crystal & space group & system & functional & remark & surface formation energy [J m-2] & experimental value \\
\hline
rock salt TaC (100) surface & Fm$\bar{3}$m & - & r2SCAN+rVV10 & - & 2.03 & TaC (phase not stated): mean surface energy = 1.29 J/m² (1373 K) \\
orthorhombic CsYHgTe$_3$ (cesium yttrium mercury telluride) & Cmcm & (130) surface & r2SCAN+rVV10 & - & 0.36 & - \\
orthorhombic Zr$_4$GeN$_2$ (110) surface & Cmcm & - & DFT (r2SCAN) & - & 1.88 & - \\
orthorhombic MgZn$_2$O$_3$ (magnesium zinc oxide) & Cmc2$_1$ & (010) surface & DFT (r2SCAN) & - & 1.23 & - \\
tetragonal intermetallic ZrNb$_2$Al$_4$ (110) surface & I4/mmm & - & DFT (r2SCAN) & - & 2.07 & - \\
orthorhombic intermetallic Pt$_7$Ag$_3$ (113) surface & Amm2 & - & DFT (r2SCAN) & - & 1.58 & - \\
cubic CaY$_2$O$_4$ (calcium yttrium oxide) & Fd$\bar{3}$m & (111) surface & DFT (r2SCAN) & - & 1.56 & - \\
triclinic PtIn$_7$Se$_{20}$ (platinum indium selenide) & P1 & (1$\bar{1}$0) surface & r2SCAN+rVV10 & - & 0.15 & - \\
ZrMoMn & Imma & (121) surface & DFT (r2SCAN) & - & 2.24 & - \\
orthorhombic ThRu$_2$B$_2$ (thorium ruthenium boride) & Fddd & (110) surface & DFT (r2SCAN) & - & 1.98 & - \\
orthorhombic intermetallic MoRh$_2$ (010) surface & Cmcm & - & DFT (r2SCAN) & - & 2.62 & - \\
tetragonal CuAlSnSe$_4$ (copper aluminum tin selenide) & I$\bar{4}$ & (101) surface & DFT (r2SCAN) & may be polar & 0.52 & - \\
hexagonal ZrCo$_3$B$_2$ (zirconium cobalt boride) & P6/mmm & (11$\bar{2}$1) surface & DFT (r2SCAN) & - & 2.73 & - \\
monoclinic Co$_3$Pb$_5$Si (cobalt lead silicide) & C2/m & (111) surface & DFT (r2SCAN) & - & 0.65 & - \\
SrPtGe3 & I4mm & (100) surface & DFT (r2SCAN) & - & 0.79 & - \\
orthorhombic Ni$_3$B (nickel boride) & Pnma & (110) surface, nonmagnetic calculation & DFT (r2SCAN) & - & 2.57 & - \\
C15 HfW$_2$ (311) surface & - & - & DFT (r2SCAN) & - & 3.25 & - \\
rhombohedral CaBi$_2$Se$_4$ (calcium bismuth selenide) & R$\bar{3}$m & (0001) surface & r2SCAN+rVV10 & - & 0.14 & - \\
Ca3Pd2 & R-3 & (11-20) surface & DFT (PBEsol) & - & 0.76 & - \\
tetragonal Bi$_2$NiO$_6$ (bismuth nickel oxide) & P4$_2$/mnm & (110) surface & r2SCAN+U+rVV10 & - & 1.15 & - \\
triclinic Al$_7$Ti$_8$NbN$_{16}$ (aluminum titanium niobium nitride) & P$\bar{1}$ & (301) surface & DFT (r2SCAN) & - & 1.50 & - \\
La5Mn5O16 & P1 & (-112) surface & DFT (r2SCAN) & - & 1.23 & - \\
triclinic MgZr$_6$N (magnesium zirconium nitride) & P$\bar{1}$ & (031) surface & DFT (r2SCAN) & - & 1.58 & - \\
γ-TiAl (001) surface & - & - & r2SCAN+rVV10 & - & 2.52 & - \\
rhombohedral intermetallic ThSc$_2$Fe$_9$ (0001) surface & R$\bar{3}$m & - & DFT (r2SCAN) & - & 1.97 & - \\
orthorhombic SmNbN$_2$ (samarium niobium nitride) & Pnma & (101) surface & DFT (r2SCAN) & - & 1.89 & - \\
monoclinic ordered GeTe$_{0.75}$S$_{0.25}$ (10$\bar{1}$) surface & P2/c & - & r2SCAN+rVV10 & - & 0.32 & - \\
rhombohedral Sn$_4$P$_3$ (tin phosphide) & R$\bar{3}$m & (0001) surface & r2SCAN+rVV10 & - & 0.50 & - \\
double perovskite Sr$_2$ZnUO$_6$ (111) surface & - & - & DFT (r2SCAN) & perhaps lowered by a distortion & 0.87 & - \\
tetragonal CaFe$_4$B$_4$ (calcium iron boride) & P4$_2$/n & (110) surface & DFT (r2SCAN) & - & 2.08 & - \\
tetragonal intermetallic IrAl$_5$ (110) surface & I4/mcm & - & DFT (r2SCAN) & - & 1.25 & - \\
monoclinic ordered Hg$_{0.125}$Zn$_{0.875}$TeO$_4$ (001) surface & C2 & - & DFT (r2SCAN) & - & 0.84 & - \\